C10H10AgN3O5 (P-1)
functional: HSE06
calculated band gap: 3.9 eV

orthorhombic TaV14Mo (Cmmm)
functional: r²SCAN
mean Bader charge (Ta): -0.45 e
mean Bader charge (V): 0.11 e
mean Bader charge (Mo): -1.03 e

LiNbO3-type MnSnO3, 119Sn Mössbauer parameters
functional: r²SCAN
isomer shift against CaSnO3 or SnO2 (Sn): 0.16 mm/s
quadrupole splitting (Sn): -0.12 mm/s
field gradient Vzz (Sn): 1.43 ×10²¹ V/m²
field gradient's asymmetry (Sn): 0.00

rhombohedral CsCeCo2Cl8 (R-3)
functional: r2SCAN+U+rVV10
site moments (Ce): 1.01 μB
site moments (Co): 2.56 μB

monoclinic Pu2Cl2F3 (C2/m)
functional: r²SCAN
volume: 18 Å³ per atom

LiAgMoCl6 (P-31c)
functional: r2SCAN+U
site moments (Mo): 1.47 μB

tetragonal La2Cu4Al3Sn (P-4m2)
functional: r²SCAN
volume: 19 Å³ per atom

monoclinic CaSbS2Br (C2/m)
functional: r2SCAN + spin-orbit coupling
valence spin splitting: 0.00 meV
valence spin splitting coefficient α: 0.00 eV Å
conduction spin splitting: 0.00 meV
conduction spin splitting coefficient α: 0.00 eV Å

trigonal TlCrPuO6 (P-31c)
functional: r2SCAN+U
sizes of spin moments (with spin-orbit coupling, Cr): 2.27 μB
sizes of spin moments (with spin-orbit coupling, Pu): 2.21 μB
net spin moment (with spin-orbit coupling): 4.90 μB per formula unit

orthorhombic LaScO2Se (Cmcm)
functional: r²SCAN
hole mass (along a): 0.54 m_e
hole mass (along c): 0.57 m_e
hole mass (along b): 2.7 m_e

PbHgCl4 (C2/c)
functional: r2SCAN+rVV10
energy above hull: 27 meV/atom
cohesive energy: 2.64 eV/atom
density: 5.61 g/cm³
formation energy with spin-orbit coupling: -1.069 eV/atom

monoclinic Ca3AgGa3 (C2/m)
functional: r²SCAN
colour CIELAB (L*): 80
colour CIELAB (a*): 0.00
colour CIELAB (b*): 5
colour CIELAB (C*): 5

tetragonal Li2UPd5 (I4/mmm)
functional: r²SCAN
plasma frequency: 2.18 eV
rms Fermi velocity: 2.72 ×10⁵ m/s
resistivity times mean free path: 33.6 ×10⁻¹⁶ Ω m²
lowest plasma frequency: 1.92 eV
highest plasma frequency: 2.30 eV
resistivity times mean free path along best axis: 31.9 ×10⁻¹⁶ Ω m²

amarantite Fe2O(SO4)2·7H2O
functional: r2SCAN+U+rVV10
mean Bader basin volume (Fe): 7.6 Å³
mean Bader basin volume (H): 1.7 Å³
mean Bader basin volume (S): 3.5 Å³
mean Bader basin volume (O): 16.2 Å³

triclinic NdCuW2O8 (P-1)
functional: r²SCAN
hole mass (at 9° from b): 2.7 m_e
hole mass (at 4° from the normal to the bc plane): 3.9 m_e
hole mass (at 11° from c): 13 m_e

CaCO3-IIIb (P-1)
functional: r²SCAN
mean electron mass: 2.80 electron masses